RPBE run on (112)-oriented LaNiGaGe2 surface in I4mm finished: dissociative adsorption barrier of gas-phase H2 (RPBE) = 0.19 eV, RPBE energy of the H2 dissociation transition state relative to the gas-phase molecule and clean surface = 0.19 eV
r2SCAN+rVV10 run on Tl2Zn3Te4 in C222 finished: formation enthalpy = -0.4 eV atom⁻¹
r2SCAN run on BeB2O4 in R-3 finished: net spin moment = 0.0 μB/atom
r2SCAN run on OsIr2B2 in I4/mmm finished: mass per unit volume = 17.68 g/cm³, formation energy ΔEcp relative to the most competing phases = 214 meV atom⁻¹, cohesive energy Ec = 6.97 eV atom⁻¹, total DOS at the Fermi energy = 0.54 per eV per atom
r2SCAN+rVV10 run on NaSr8N4I5 in P-3m1 finished: net spin moment = 0.0 μB/atom
RPBE run on (001)-oriented Pt23Ag8Ge5 surface in C2 finished: E_ads(O) from RPBE = 2.38 eV, OOH adsorption energy (RPBE) = 4.35 eV, RPBE adsorption energy of O relative to that of OOH = -1.98 eV
r2SCAN run on HgWO4 in C2/c finished: net spin moment = 0.0 μB/atom
RPBE run on (114)-oriented Pr2Pt4P3 surface in I-4m2 finished: E_ads(H) from RPBE = 0.03 eV, CH3 adsorption energy (RPBE) = 0.64 eV, RPBE adsorption energy of H relative to that of CH3 = -0.60 eV
r2SCAN run on Hf2Se in P63/mmc, (10-10) surface finished: work function = 4.1 eV
PBEsol run on ZrO2: monoclinic ZrO2 with 1 Nb added, and 2 O and 1 Zr removed, in charge state +2, structure 1e4bac finished: E − E_start = -0.32 eV
r2SCAN run on (10-14)-oriented RaPaN2 surface in R-3m finished: work function = 2.5 eV
r2SCAN+rVV10 run on marcasite-type RuP2 in Pnnm finished: net spin moment = 0.0 μB/atom